In-Ga-O in the amorphous phase (In:Ga at. ratio 1:1), In atom (with a share of the trapped electrons; neighbours O at 2.10, 2.13, 2.15 and 2.18 Å; nearest metal In at 2.93 Å; 1.54 Å from the defect) at an O vacancy with one H 3.7 Å away (charge -1; as H on metal; the missing O was bonded to 1 In and 2 Ga; the metals nearest to the vacant site are In at 1.5 Å, In at 2.0 Å, In at 2.4 Å, In at 3.3 Å and Ga at 3.3 Å) by LAK on r2SCAN geometries (remark: such values missed their lab check, which had only other elements; a learned potential made the glass; it may ionize in a larger cell; metals trap two of the electrons, and in HSE06 such forms are almost never as stable as charge +1) -> quadrupole coupling C_Q of ¹¹⁵In 219 MHz, field-gradient asymmetry η 0.76
adsorbed ZrBr3 on the Al-terminated ZrAl3(110) slab in the D0₂₃ structure by optB88-vdW//rev-vdW-DF2 (remark: the same calculation in rev-vdW-DF2 missed its lab check) -> adsorption energy (negative if bound) -3.04 eV, formation energy (against Zr(s), HBr(g) and H2(g)) -6.01 eV
acac-release step SiH2OC(CH3)(CHC(CH3)(O))* ⟶ acac* + SiH2* at the Ru(10-11) surface, acac: acetylacetonate by RPBE//rev-vdW-DF2 (remark: not checked against measurements) -> reaction energy (each species adsorbed separately) -0.62 eV
heavily iodine-doped In2O3 (Ia-3) with 4.17% oxygen-site substitution (1.9×10²¹ cm⁻³), neutral dopants in a periodic supercell, undoped r2SCAN lattice parameters, without SOC by LAK on r2SCAN geometries (remark: not checked against measurements) -> computed mean energy of the second-lowest impurity band in the gap (above the valence band edge) 0.61 eV, computed bottom of the second-lowest impurity band in the gap (above the valence band edge) 0.56 eV, computed top of the second-lowest impurity band in the gap (above the valence band edge) 0.66 eV, filling of the second-lowest impurity band in the gap 100 %, share on I of the second-lowest impurity band in the gap 25 %, share on I's neighbors of the second-lowest impurity band in the gap 4 %
TiN(111)/o-Hf0.5Zr0.5O2/TiN(111) capacitor with 5.6 excess O atoms/nm², La on Zr's site (2.9 Å into the orthorhombic Hf0.5Zr0.5O2 from the electrode's outer plane that the polarization points away from; nearest its centre are La at 0.0 Å, O at 2.2 Å and O at 2.3 Å) in a stack by PBEsol on r2SCAN geometries (remark: atoms' shifts narrowly missed their lab check; one small model of the interface; the oxide has a head-to-head domain wall) -> initial-state Ti 2p binding-energy shift caused by the defect (one atom 3.7 Å from the defect's centre) 0.04 eV, initial-state Zr 3d binding-energy shift caused by the defect (one atom 3.7 Å from the defect's centre) -0.06 eV
bare Ta(110), ordered monolayer of the carboxylic acid C12H22O2 (R-COOH → RCOO* + ½ H2, R = undec-10-enyl), 3.72 molecules per nm², 2 per cell by r2SCAN+rVV10 on rev-vdW-DF2 geometries (remark: this kind of calculation missed its lab check; such changes were mostly too negative; a carboxylate has bent over, and binds through its carbon too) -> change in work function on coating -1.28 eV
a 3-atom Sb cluster on hydroxylated monoclinic HfO2(-111), with 2.3 terminal OH and 2.3 bridging OH per nm², lowest form found, unreacted with the surface by GGA-PBEsol (remark: the same calculation in r2SCAN+rVV10 missed its lab check) -> binding energy per atom against isolated adatoms (positive if bound) 1.48 eV, energy to detach one atom as an isolated adatom 1.93 eV, binding energy per atom against free atoms (positive if bound) 2.38 eV
one Li atom on free-standing monolayer 1H-MoS2 with two S vacancies, one in each face and as close as they can be, at 6% biaxial tension, where it lands by r2SCAN+rVV10 -> Bader charge of Li 0.91 e, Hirshfeld moment of Li 0.01 μB, net spin moment 1 μB, shortest Li-S distance 2.49 Å, shortest Li-Mo distance 3.04 Å
amorphous oxide with a metal composition of In:Ga:Zn = 1:3:6, In atom (with a share of the trapped electrons; neighbours O at 2.11, 2.19 and 2.19 Å; nearest metal Zn at 2.60 Å; 2.87 Å from the defect) at interstitial H (charge -1; as a hydroxyl; nearest metals Ga at 2.5 Å, Zn at 2.7 Å, Ga at 2.8 Å, Zn at 2.9 Å and In at 2.9 Å) by r2SCAN ΔSCF (remark: not checked against measurements; a learned potential made the glass; metals trap two of the electrons, and in HSE06 such forms are almost never as stable as charge +1; includes a lasting rearrangement of the glass; without the cell's charged background, about 0.2 eV higher per unit of positive charge) -> core-level In 3d binding-energy shift (relative to its element's mean in the defect-free film) -0.50 eV
Ga-site-doped GaAs (F-43m) with 6.9×10²⁰ Sc atoms per cm³ (3.12% of that sublattice), neutral dopants in a periodic supercell, undoped r2SCAN lattice parameters, without SOC by r²SCAN (remark: the same calculation in HSE06 missed its lab check) -> computed change in the band gap on doping (between the host-like band edges) 0.120 eV
diamond cubic Si [Fd-3m], In on Si's site next to interstitial O, net spin 0 μB at charge +1 and 1 μB at charge 0 by DD-r2SCAN + one-dimensional multiphonon theory with HSE06 coupling (remark: such values missed their lab check badly, and real capture can be far faster) -> direct multiphonon capture cross-section at 300 K (hole capture at charge 0) 5.9e-15 cm²
a free-standing (211) film of 5 cation layers cut from antipolar orthorhombic (Pbca) Hf0.5Zr0.5O2, indexed on a 10.0 × 5.2 × 5.1 Å cell, Hf and Zr in alternate planes, at +1.5% biaxial strain, bare by r2SCAN+rVV10 (remark: this method missed its lab check; it may have no barrier to the lower form; only metastable) -> change from the bulk in the spacing between cation layers 1 and 2 (counted from the face with the higher vacuum level) 0.2 %, change from the bulk in the spacing between cation layers 2 and 3 (counted from the face with the higher vacuum level) 0.1 %, change from the bulk in the spacing between cation layers 3 and 4 (counted from the face with the higher vacuum level) 0.1 %, change from the bulk in the spacing between cation layers 4 and 5 (counted from the face with the higher vacuum level) 0.3 %
O monovacancy close to the am-Al2O3/beta-Ga2O3(-201) heterointerface, 1.1 Å into the β-Ga2O3 layer from interface 1, site with 3 gallium neighbours by r²SCAN (remark: one site in one model; not converged with the cell's size; the same calculation in HSE06 missed its lab check) -> transition level above valence band of β-Ga2O3 (+2/0) 1.44 eV
interstitial H near the interface of amorphous HfO2 on monolayer WSe2, 0.3 Å into the monolayer WSe2 from interface 1, bonded to 1 O at charge +1, bonded to 1 Hf at charge -1 by HSE06+D3(BJ) (remark: one site in one model; this method missed its lab check) -> effective correlation energy U (charge 0) -3.20 eV
H in-diffusion at γ-TiAl(110) with Al termination, indices of the four-atom cell, the most weakly bound atom of an adsorbed layer of 10.2 H atoms/nm² (7 per cell), with the others left on the surface, from its most stable site on the surface to that up to 2.15 Å deep, no tunneling by rev-vdW-DF2 + harmonic transition-state theory (remark: not checked against measurements; rough, as the saddle is mainly a motion of other atoms) -> log10 of the rate constant in s⁻¹ (200 °C) 2.3, log10 of the rate constant in s⁻¹ (300 °C) 4.2, log10 of the rate constant in s⁻¹ (400 °C) 5.5
germanium, substitutional B atom paired with a substitutional S atom (B_Ge–S_Ge), spin magnetic moments of 0 and 1 μB in charge states +1 and 0, respectively by HSE (remark: such energies were too low in their lab check) -> vertical emission energy if radiative (electron capture at charge +1) 0.31 eV, vertical photoionization energy (electron release from charge 0) 0.66 eV, vertical emission energy if radiative (hole capture at charge 0) 0.13 eV, vertical photoionization energy (hole release from charge +1) 0.48 eV